Computed values

Formula  Case  Functional  Result
the first intermediate in the aqueous cleavage of the Si-N bond of Si(OH)2-NH in the ring Si(OH)2NH(SiH2NH)3 (a cluster model of silicon nitride) by HF  3 further explicit waters, etchant at 1 mol/L, associative path; at this point: adduct  B3LYP-D4/C-PCM  Si–N(leaving group) distance 1.749 Å; Si–F bond distance (new bond) 1.712 Å; ∠(new ligand–central atom–leaving group) 92 degrees
transition state 3 for aqueous-phase rupture of the Si–N bond by H₂O with H3PO4 assistance in a Si(NH2)2F-NH2 cluster representing silicon nitride  3 further explicit waters, etchant at 1 mol/L, associative path; at this point: 2 H transfers  B3LYP-D4/C-PCM  Si–N(leaving group) distance 1.946 Å; modulus of the imaginary frequency ωi 954 cm⁻¹
fourth transition state in the aqueous cleavage of the Si-N bond of Si(OSiH3)(NH2)2-NHSiH3 (a cluster model of silicon oxynitride) by water  3 further explicit waters, in pure water, associative path; at this point: Si-N breaks  B3LYP-D4/C-PCM  Si–N(leaving group) distance 2.497 Å; modulus of the imaginary frequency ωi 131 cm⁻¹
third TS of aqueous Si–N bond scission by HF in Si(NH2)2(OH)-NHSiH3 (a molecular model of silicon nitride)  3 further explicit waters, etchant at 1 mol/L, associative path; at this point: 3 H transfers  B3LYP-D4/C-PCM  Si–N(leaving group) distance 1.736 Å; modulus of the imaginary frequency ωi 776 cm⁻¹
the third transition state in the aqueous cleavage of the Si-N bond of Si(NH2)3-NHSiH3 (a cluster model of silicon nitride) by HO2⁻ (keeping its O-O bond)  3 further explicit waters, etchant at 1 mol/L, associative path; at this point: Si-N breaks and H transfer  B3LYP-D4/C-PCM  Si–N(leaving group) distance 2.323 Å; modulus of the imaginary frequency ωi 516 cm⁻¹
fourth transition state in the aqueous cleavage of the Si-N bond of Si(NH2)F2-NHSiH3 (a cluster model of silicon nitride) by F⁻  3 further explicit waters, etchant at 1 mol/L, associative path; at this point: Si-F forms  B3LYP-D4/C-PCM  Si–N(leaving group) distance 1.747 Å; modulus of the imaginary frequency ωi 151 cm⁻¹; interatomic distance r(Si-F) for the developing bond 2.426 Å; attack angle relative to the bond to the leaving group 170 degrees
fifth transition state in the aqueous cleavage of the Si-N bond of Si(NHSiH3)2F-NHSiH3 (a cluster model of silicon nitride) by HF with H3O⁺  3 further explicit waters, etchant at 1 mol/L, its parts already together, associative path; at this point: 2 H transfers  B3LYP-D4/C-PCM  Si–N(leaving group) distance 1.828 Å; modulus of the imaginary frequency ωi 576 cm⁻¹
transition state 3 for aqueous-phase rupture of the Si–N bond by H₂O with H3PO4 assistance in a Si(OH)3-NH2 cluster representing silicon nitride  3 further explicit waters, etchant at 1 mol/L, associative path; at this point: Si-N breaks  B3LYP-D4/C-PCM  Si–N(leaving group) distance 2.507 Å; modulus of the imaginary frequency ωi 112 cm⁻¹
third intermediate in the aqueous cleavage of the Si-N bond of Si(NH2)2F-NHSiH3 (a cluster model of silicon nitride) by H2SO4  3 further explicit waters, etchant at 1 mol/L, its parts already together, associative path; at this point: adduct  B3LYP-D4/C-PCM  Si–N(leaving group) distance 1.714 Å; Si–O bond distance (new bond) 1.652 Å; ∠(new ligand–central atom–leaving group) 123 degrees
third intermediate in the aqueous cleavage of the Si-N bond of Si(NH2)3-NHSi(CH3)3 (a cluster model of SiCN) by acid hydrolysis with H3O⁺  3 further explicit waters, etchant at 1 mol/L, associative path; at this point: adduct  B3LYP-D4/C-PCM  Si–N(leaving group) distance 1.754 Å; Si–O bond distance (new bond) 1.657 Å; ∠(new ligand–central atom–leaving group) 114 degrees
the first transition state in the aqueous cleavage of the Si-N bond of Si(OPO(OH)2)(OH)2-NHSiH3 (a cluster model of nitride in phosphoric acid) by OH⁻  3 further explicit waters, etchant at 1 mol/L, associative path; at this point: Si-O forms and H transfer  B3LYP-D4/C-PCM  Si–N(leaving group) distance 1.866 Å; modulus of the imaginary frequency ωi 132 cm⁻¹; interatomic distance r(Si-O) for the developing bond 2.358 Å; attack angle relative to the bond to the leaving group 174 degrees
fifth transition state in the aqueous cleavage of the Si-N bond of Si(NH2)2F-NHSiH3 (a cluster model of silicon nitride) by water (helped by HF)  3 further explicit waters, etchant at 1 mol/L, associative path; at this point: 2 H transfers  B3LYP-D4/C-PCM  Si–N(leaving group) distance 1.781 Å; modulus of the imaginary frequency ωi 605 cm⁻¹
SiF3-NHSiH3 (silicon nitride cluster model) + NH2O⁻ in water at the first intermediate of Si-N cleavage  3 further explicit waters, etchant at 1 mol/L, associative path; at this point: adduct  B3LYP-D4/C-PCM  Si–N(leaving group) distance 1.706 Å
second transition state in the aqueous cleavage of the Si-N bond of SiF3-NH2 (a cluster model of silicon nitride) by water  3 further explicit waters, in pure water, associative path; at this point: H transfer  B3LYP-D4/C-PCM  Si–N(leaving group) distance 1.731 Å; modulus of the imaginary frequency ωi 496 cm⁻¹
third transition state in the aqueous cleavage of the Si-N bond of Si(NH2)3-N(SiH3)2 (a cluster model of silicon nitride) by two HF  3 further explicit waters, etchant at 1 mol/L, its parts already together, associative path; at this point: Si-F forms  B3LYP-D4/C-PCM  Si–N(leaving group) distance 1.766 Å; modulus of the imaginary frequency ωi 108 cm⁻¹; interatomic distance r(Si-F) for the developing bond 2.445 Å; attack angle relative to the bond to the leaving group 172 degrees
the third transition state in the aqueous cleavage of the Si-N bond of Si(NH2)3-N(SiH3)2 (a cluster model of silicon nitride) by HF with H3PO4  3 further explicit waters, etchant at 1 mol/L, its parts already together, associative path; at this point: Si-O forms and 2 H transfers  B3LYP-D4/C-PCM  Si–N(leaving group) distance 1.752 Å; modulus of the imaginary frequency ωi 74 cm⁻¹; interatomic distance r(Si-O) for the developing bond 2.812 Å; attack angle relative to the bond to the leaving group 167 degrees